Calculated properties

PBE0-D3(BJ)/SMD//B3LYP-D4 gives the reaction H2O2 + Sn(OH)3(OGa(OH)2(H2O)) → Sn(OH)3(OOH) + Ga(OH)3(H2O) in aqueous solution (purely implicit solvation in pure water, undissociated molecules at 1 M) (remark: checked against only a few measurements) a Gibbs energy of reaction at 25 °C of 21.0 kJ/mol.

r2SCAN+rVV10//rev-vdW-DF2 predicts that an adlayer of atomic F on Si-terminated tetragonal WSi2(112) (1.24 nm² cell) (remark: not checked against measurements; the surface itself rearranges) has a mean formation energy per adsorbate (7.2 per nm², against F2(g)) of -4.36 eV, a mean formation energy per adsorbate (9.6 per nm², against F2(g)) of -4.25 eV, a mean formation energy per adsorbate (12.1 per nm², against F2(g)) of -4.16 eV, a mean formation energy per adsorbate (14.5 per nm², against F2(g)) of -4.09 eV and a mean formation energy per adsorbate (16.9 per nm², against F2(g)) of -4.07 eV.

optB88-vdW//r2SCAN+rVV10 predicts that the reaction Ru(dmbd)(CO)2* + H2 → Ru(dmbd)(CO)(H2)* + CO on β-Si3N4(0001) with 6.0 OH and 6.0 NH per nm², carrying the product of Ru(dmbd)(CO)3 → Ru(dmbd)(CO)2* + CO (A = 1.50 nm² per cell) (remark: not checked against measurements; the reference surface relaxed to a lower form; the slab has a lower form) has a transition-state energy (relative to the separated reactants) of 1.59 eV, a largest barrier from a minimum on the path itself of 1.64 eV, a reaction energy (from the separated reactants to the adsorbed products) of 1.38 eV, a reaction energy (from the separated reactants to the separated products) of 1.47 eV and a desorption energy of the gaseous product of 0.09 eV.

RPBE//r2SCAN+rVV10 predicts that the reaction Mo(cht)(CO)3 → Mo(cht)(CO)2* + CO* (Mo(cht)(CO)3 = tricarbonyl(cycloheptatriene)molybdenum) on bare Ru(0001) (1.01 nm² cell) (remark: r2SCAN+rVV10 missed its lab check on barriers; a higher saddle may lie on the way; a lower path may exist; the adsorbed molecule has a nearly broken bond) has an activation barrier (from the adsorbed state) of 0.47 eV.

transition-state theory on optB88-vdW//r2SCAN+rVV10 gives the reaction MoF6 → MoF5* + F* on clean Pt(111) (1.07 nm² surface unit cell, gas-phase pressure of 10 Pa) (remark: r2SCAN+rVV10 missed its lab check on sticking probabilities; a higher saddle may lie on the way; a structure isn't fully relaxed; its electronic state is in doubt) a Arrhenius activation energy of the reaction from the adsorbed state (250 °C) of 1.03 eV, a log10 of the rate constant of the reaction from the adsorbed state in s⁻¹ (250 °C) of 2.8 and a log10 of the forward rate per site in s⁻¹, ignoring the reverse reaction (250 °C) of -3.8.

r²SCAN predicts that a Zn atom (bonded to 4 O; to 5 O without the defect; 1.80 Å from the defect) at an O vacancy (charge 0; the missing O was bonded to 1 In and 3 Zn; nearest metals In at 1.6 Å, Zn at 1.8 Å, Zn at 2.2 Å, Zn at 2.6 Å and In at 3.2 Å) in a-InGaZnO4 (remark: such values missed their lab check; a learned potential made the glass) has a quadrupole coupling C_Q of ⁶⁷Zn of -12.3 MHz and a field-gradient asymmetry η of 0.82.

optB88-vdW//rev-vdW-DF2 predicts that the reaction MoO2(NH3)* → MoO(NH2)(OH)* on Mo/N-terminated β-Mo2N(001) (remark: the same calculation in rev-vdW-DF2 missed its lab check) has an activation barrier from the adsorbed reactant of 1.13 eV.

optB88-vdW//rev-vdW-DF2 gives the dissociation of adsorbed HCl into adsorbed Cl and H atoms on the Si-terminated (021) surface of C49-TiSi2 (lattice constants a < c < b) (remark: not checked against measurements) a reaction energy (each species adsorbed separately) of -1.63 eV.

PBE0-D3(BJ) on r2SCAN+rVV10 geometries gives the reaction Si-N + NH3 → Si-NH2 + H-N of one molecule with one Si-N bond in hydrogenated a-SiCN containing 39 atom % H (Si36N22C28H54 supercell) (for one 1.77 Å bond between the attacked Si (bound to 3 N, 1 C) and the leaving N (bound to 3 Si, at 118° and 122° to the bond), selected for a low-energy transition state) (remark: not checked against measurements; the glass is a bond-switching model) an energy of the molecule beside the bond before it reacts (relative to the free gas and the empty glass) of -0.39 eV.

PBE0-D3(BJ)//ωB97X-D3(BJ) predicts that the gas-phase dissociative electron attachment e⁻ + InMe(NMe2) → In(NMe2) + CH3⁻ (remark: not checked against measurements) has a thermochemical threshold energy at 0 K of 0.88 eV.

B3LYP-D4/C-PCM gives the first transition state for B-O bond breaking in aqueous etching of B2O3 (cluster model B(OH)2-OB(OH)2, H2O attack assisted by H3PO4) (3 further explicit waters, etchant at 1 mol/L, associative path; at this point: B-O forms) a B-O distance (bond to the leaving group) of 1.395 Å, a magnitude of the imaginary frequency of 212 cm-1, a B-O distance (forming bond) of 2.053 Å and an angle between the forming bond and the bond to the leaving group of 95 degrees.

DD-RSH-CAM predicts that interstitial Ti in CaF2 (space group Fm-3m) (remark: a lower state may be missing; less sure for a partly filled d or f shell; the host's gap may be too wide; this method missed its lab check) has a transition level above valence band (+2/+1) of 11.42 eV, a transition level below conduction band (+2/+1) of 1.92 eV, a transition level above valence band (+1/0) of 12.69 eV and a transition level below conduction band (+1/0) of 0.65 eV.

r2SCAN+rVV10 gives a CaTiO3-based perovskite alloy with 1 Ga on the Ti sublattice and 1 F on the O sublattice per 8 formula units (energetically preferred among sampled configurations, mechanically free, P1 structure) (remark: not checked against measurements) an effective coordination number of Ti of 5.9, a largest displacement of Ti from its ideal site of 0.17 Å, a mean bond length of Ga of 1.963 Å, a shortest bond of Ga of 1.926 Å, an effective coordination number of Ga of 5.9 and a largest displacement of Ga from its ideal site of 0.08 Å.

PBEsol ΔSCF on r2SCAN geometries predicts that a Zr atom (bonded to 6 O at 2.04 to 2.34 Å and 1 F at 2.24 Å; bonded to the added F; 2.9 Å into the orthorhombic Hf0.5Zr0.5O2 from the electrode's outer plane that the polarization points away from) at F on O's site (1.3 Å outside the electrode's outer plane that the polarization points away from) in a stack of TiN(111)/o-Hf0.5Zr0.5O2/TiN(111) capacitor with 5.6 excess O atoms/nm² (remark: atoms' shifts narrowly missed their lab check; one small model of the interface; the oxide has a head-to-head domain wall; a final state screened by an electron from the metal, up to 1 eV under the poorly screened one; the oxide's binding energies are probably too high) has a difference of the Zr 3d binding energy from that of gaseous ZrF4 (the solid's counted from the Fermi level, and the gas's from the vacuum level) of -8.75 eV.

r²SCAN predicts that gallia (space group C2/m) (monoclinic β-gallia structure, b < c < a, β = 104°, isotropic in-plane tensile strain in (100), stress-free along the normal) (remark: past the first instability in r2SCAN) has a mean in-plane true stress (at 8% biaxial strain) of 15.6 GPa, a mean in-plane true stress (at 8.6% biaxial strain) of 15.7 GPa, a mean in-plane true stress (at 9% biaxial strain) of 15.7 GPa, a mean in-plane true stress (at 9.2% biaxial strain) of 15.6 GPa, a mean in-plane true stress (at 9.5% biaxial strain) of 15.1 GPa and a mean in-plane true stress (at 10% biaxial strain) of 13.4 GPa.

rev-vdW-DF2//r2SCAN+rVV10 predicts that the etch step *NbF2 + *F → NbF3(g) (the Nb is an adatom, and takes F from the terrace) on Nb(110) with 0.8 F per nm² on its terrace (1.23 nm² cell) (remark: not checked against measurements) has an activation barrier of 0.65 eV and a reverse barrier (from an intermediate) of 0.40 eV.

ωB97M-V/C-PCM//B3LYP-D4 predicts that Y-O bond scission in Y(OH)2(H2O)-OSi(OH)3 (Y silicate cluster model) by H2O2 in water without O-O bond cleavage (3 added explicit waters, c(etchant) = 1 mol/L, via initial addition of the new group to the metal) (remark: this method missed its lab check; includes the metal's uptake of water; the metal may hold too few waters; forms with a further bridge, which can be much lower, were left out) has a Gibbs energy of the reactant complex relative to the separated reactants (25 °C) of -88.7 kJ/mol, a Gibbs energy of the first transition state relative to the separated reactants (Y-O forms, 25 °C) of -50.8 kJ/mol, a Gibbs energy of the first intermediate relative to the separated reactants (with the bond whole and a new group other than water on the metal, 25 °C) of -75.3 kJ/mol, a Gibbs energy of the second transition state relative to the separated reactants (2 H transfers, 25 °C) of -59.5 kJ/mol, a Gibbs energy of the second intermediate relative to the separated reactants (with the bond whole and a new group other than water on the metal, 25 °C) of -99.7 kJ/mol and a Gibbs energy of the third transition state relative to the separated reactants (2 H transfers, 25 °C) of -72.7 kJ/mol.

HSE06+rVV10 on r2SCAN+rVV10 geometries gives isolated Pt atom on defective free-standing ML InSe (one V_Se, upper face) (remark: the same calculation in r2SCAN+rVV10 missed its lab check) a binding energy (at its deepest site, against the free atom, positive if bound) of 7.00 eV and an energy relative to the free atom (at the transition state for passing through) of -3.69 eV.

r²SCAN gives a Zn atom (bonded to 2 O and 1 H; to 3 O without the defect; 1.51 Å from the defect) at an O vacancy holding one H (charge -1; as H on metal; the missing O was bonded to 1 In, 1 Ga and 1 Zn; nearest metals Zn at 1.5 Å, Ga at 1.6 Å, In at 2.4 Å, Ga at 3.1 Å and Zn at 3.3 Å) in a-In–Ga–Zn–O with cation ratio In:Ga:Zn = 1:3:2 (remark: not checked against measurements; a learned potential made the glass; the structure isn't a minimum in HSE06; metals trap two of the electrons, and in HSE06 such forms are almost never as stable as charge +1; without the cell's charged background, about 0.2 eV higher per unit of positive charge; with the core hole its sign may differ) an initial-state Zn 1s binding-energy shift (relative to its element's mean in the defect-free film) of 1.03 eV and an initial-state Zn 1s binding-energy shift (relative to the same atom without the defect) of 0.37 eV.

r2SCAN+rVV10 gives a full inhibitor layer of chlorotrimethylsilane (bound by SiMe3Cl → SiC3H9* + Cl*) on clean W(110) (1.48 nm² slab cell, inhibitor loading 2.0 molecules/nm²) (remark: its electronic state is in doubt) a mean length of the Si-W bonds to the surface of 2.71 Å, a mean length of the C-W bonds to the surface of 2.65 Å, a mean Bader charge of a molecule's largest adsorbed fragment of -0.35 e and a change in the cell's dipole moment from the uninhibited surface (positive if its positive end points outward) of 1.20 e Å.

ωB97M-V/SMD//B3LYP-D4 predicts that the aqueous scission of the silicon–oxygen bond in Si(OH)3-OSiF3 (a molecular model for SiO2) by HF in the presence of H3O⁺ (explicit solvation by 3 extra waters, 1 molar etchant in preassociated form, associative channel) (remark: this method missed its lab check) has a Gibbs energy barrier at 25 °C (largest rise from the reactants or any minimum reached first) of 46.9 kJ/mol and a log10 of the Eyring rate per bond in s⁻¹ (25 °C, 1 mol/L of preassociated etchant) of 4.6.

ωB97M-V//ωB97X-D3(BJ) gives the reaction NbF4Cl(g) + e⁻ → NbF3Cl(g) + F⁻(g) (remark: not checked against measurements) a thermochemical threshold energy at 0 K of 1.70 eV.

r²SCAN gives Re at the Σ7 (321)[-111] symmetric tilt grain boundary in bcc Mo (one solute atom per 0.93 nm²) (remark: only its sign was checked against measurements) a Rice-Wang change in the work of separation per solute atom (negative if embrittling) (solute left where the cleavage finds it) of 0.40 eV and a change in the work of separation per area (solute left where the cleavage finds it) of 0.07 J/m².

HSE06 on r2SCAN geometries predicts that bulk SnO2 (P42/mnm) in which F substitutes for 3.12 mol% of the O (dopant density 1.7×10²¹ cm⁻³) (periodically repeated neutral dopants, lattice constants fixed at the undoped r2SCAN values, no SOC) (remark: this method missed its lab check) has a Fermi level above the valence band edge of 4.252 eV, a rise of the absorption edge of 1.661 eV, an optical effective mass of the electrons of 0.422 m_e and a unscreened plasma energy of 2.37 eV.